Computed values

| crystal | space group | system | functional | remark | result |
|---|---|---|---|---|---|
| bilayer of GaSe-type Ga2SeTe (Te-Ga-Ga-Se from the bottom) on SnSe2 in AbC CaaC stacking | - | sites labeled bottom to top, uppercase for anions and lowercase for cations, strained to the same lattice parameter | LDA | not checked against measurements; rough, as the gap is nearly or fully closed | energy relative to AbC AbbA stacking 95.36 meV per unit cell; interlayer spacing between the facing atomic planes 3.901 Å; electrostatic potential step (vacuum above minus below) 222.7 mV |
| Rh at the bcc Mo Σ5 (310)[001] symmetric tilt GB | - | solute concentration at the boundary of 1 atom/0.78 nm² | PBEsol | only its sign in r2SCAN was checked against measurements | Rice-Wang change in the work of separation per solute atom (negative if embrittling) (solute at its most stable site on either fracture surface) -0.52 eV |
| amorphous Ga-Zn oxide (Ga:Zn = 1:2) | - | O atom (bonded to 2 Ga and 1 Zn; to 3 Ga and 1 Zn without the defect; 1.68 Å from the defect) at interstitial H (charge -1; as a hydroxyl; nearest metals Zn at 2.5 Å, Ga at 2.5 Å, Zn at 2.6 Å, Ga at 2.7 Å and Zn at 2.8 Å) | LAK on r2SCAN geometries | such values missed their lab check; a learned potential made the glass; it may ionize in a larger cell; metals trap two of the electrons, and in HSE06 such forms are almost never as stable as charge +1 | quadrupole coupling C_Q of ¹⁷O -2.97 MHz |
| SiH3Cl adsorbate on Co/Si-terminated CoSi(100) with a preadsorbed Me-amd density of 3.2 nm⁻² | - | 1.56 nm² cell, Me-amd: N,N'-dimethylacetamidinate | RPBE//rev-vdW-DF2 | the same calculation in rev-vdW-DF2 missed its lab check on clean surfaces; the surface itself rearranges; the layer rearranges into a higher form than its reference, and a lower one may exist; it may split as it lands; the layer has a lower arrangement that the search missed | adsorption energy (negative if bound) 0.81 eV |
| Au | Fm-3m | Be substituting for Au at an intrinsic stacking fault (ISF) on (111) | PBEsol on rescaled r2SCAN geometries (VASP) | not checked against measurements; a lower structure may be missing | segregation energy (on the site nearest the fault plane, negative if bound) 0.023 eV; segregation energy (on the lowest site near the fault, negative if bound) -0.013 eV |
| Al(C2H5)3 adsorbed on Al/Sc-terminated Al3Sc(111) precovered with 2.5 (MeCp) per nm² | - | cell cross-section 2.03 nm^2 | r2SCAN+rVV10//rev-vdW-DF2 | the same calculation in rev-vdW-DF2 missed its lab check on clean surfaces; the surface itself rearranges; may include a further rebuilding of the surface | adsorption energy (negative if bound) -0.90 eV |
| amorphous Al2O3 with a surface fluorine density of 7.2 nm⁻² | - | F atom (bonded to C; F-C 1.35 Å) of intact adsorbed hexafluorobutadiene, 0.90 nm⁻² coverage | r2SCAN+rVV10 | one small patch, and a learned potential made the glass; the surface is metastable, as it has a lower form | height above the adsorbate-free surface's top heavy atom 1.1 Å |
| amorphous HfO2 surface at a coverage of 6.7 OH per nm² | - | C atom (bonded to N and 3 C) of intact adsorbed tBuNH2, 0.84 nm⁻² coverage | PBEsol ΔSCF on r2SCAN+rVV10 geometries | not checked against measurements; one small patch, and a learned potential made the glass | core-level C 1s binding-energy shift (relative to C bonded to N and 3 C in gaseous tBuNH2) -0.56 eV |
| diamond cubic Si | Fd-3m | Au–Bi complex (Au_Si–Bi_Si), charge +1, spin 3/2, about C3v symmetry, nucleus: Si with 4 Si at 2.35 to 2.36 Å, 5.69 Å from the atom with the most spin, mean of 3 alike | HSE06 | the ground state is unsure; the isotropic part lacks core polarization | isotropic ²⁹Si hyperfine coupling a -6.96 MHz; axial ²⁹Si hyperfine coupling b (A∥ = a + 2b) -1.86 MHz |
| Ir(111), with a quarter layer of O in fcc hollows (2×2) | - | Si atom (bonded to C and 3 Cl) of intact adsorbed SiMeCl3, coverage 0.98 per nm² | PBEsol ΔSCF on r2SCAN+rVV10 geometries | its lab check passed, but had no case like this; at best metastable, as a reacted form is lower | core-level Si 2p3/2 binding energy (from the Fermi level, calibrated to one measured line) 102.33 eV |
| amorphous Ga-Zn oxide (Ga:Zn = 2:1) | - | O atom (bonded to 2 Ga and 1 Zn; 3.62 Å from the defect) at an O vacancy (charge 0; the missing O was bonded to 2 Ga and 1 Zn; nearest metals Ga at 1.5 Å, Ga at 1.6 Å, Zn at 2.4 Å, Zn at 3.1 Å and Ga at 3.2 Å) | r²SCAN | not checked against measurements; a learned potential made the glass; with the core hole its sign may differ | initial-state O 1s binding-energy shift (relative to its element's mean in the defect-free film) 0.02 eV; initial-state O 1s binding-energy shift (relative to the same atom without the defect) -0.10 eV |
| gaseous VEtCl3 | - | name: trichloro(ethyl)vanadium | binary-encounter-Bethe (BEB) theory on G0W0 levels//ωB97X-D3(BJ) | not checked against measurements | total electron-impact ionization cross section at 10 eV 0.0228 Å²; total electron-impact ionization cross section at 12 eV 0.262 Å²; total electron-impact ionization cross section at 15 eV 2.56 Å²; total electron-impact ionization cross section at 20 eV 7.24 Å²; total electron-impact ionization cross section at 30 eV 13.6 Å²; total electron-impact ionization cross section at 50 eV 18.6 Å² |